{"compound": "rhombohedral Sb", "space_group": "R-3m", "system": "+1% biaxial strain in the (11-20) plane", "method": "r2SCAN", "remark": "doubtful: the k-mesh, or the interpolation on it, may be too coarse", "density of states N(E) averaged over approximately EF ± 0.2 eV [states/eV per atom]": 0.054}
{"compound": "NbCsO3", "space_group": "No. 160", "method": "r²SCANh", "calculated minimum vertical band gap [eV]": 4.565}